Within r2SCAN+rVV10, a film of TiSi2(021) (Cmcm) on cubic La2Hf2O7(110) (remark: this method failed a lab check: work of separation) is found to have an ideal work of separation of 0.85 J m⁻².
Ce(001) on Ti-ended Ti5Si3(10−11) (Mn5Si3 structure) was studied in r2SCAN+rVV10, where its ideal work of separation equals 2.91 J m⁻², its work of adhesion (capped at twice the metal surface energy) equals 2.91 J m⁻², its θ_c equals 7 deg and its interface distance d_int equals 1.91 Å.
Within r2SCAN+rVV10, a film of tetragonal InGaP2(100) [zincblende (110)] on rhombohedral RhF3(10-14) is found to have an ideal work of separation of 2.17 J m⁻², a shortest distance across the interface of 1.84 Å and an interfacial dipole energy of -2.98 eV.
Within r2SCAN+rVV10, a film of tetragonal Hf3Si2(111) on cubic LaMg(100) is found to have an ideal work of separation of 2.46 J m⁻², a shortest distance across the interface of 2.77 Å and a work function difference (film minus the substrate) of 1.82 eV.